DFT results

Task: estimate the r²SCAN+rVV10 result for the etch step (*O)3SiF + HF(g) → (*O)2SiF2 + *OH (HF breaking the Si-O back bond; biaxially strained by +4%) on α-cristobalite SiO2(101) with 4.9 single silanols per nm² (1.76 nm² cell).
Answer: r(Si–F) (newly formed bond, product) 1.58 Å and r(O–H) (newly formed bond, product) 0.96 Å

Task: estimate the PBEsol on HSE06 geometries result for an Au-on-Al substitution (AuAl) in wurtzite AlN [P63mc, No. 186] (charge -1, spin 1/2, about C3v symmetry, nucleus: Au with 4 N at 2.15 to 2.20 Å, part of the defect and with the most spin).
Answer: Voronoi spin population of the atom 0.354 electrons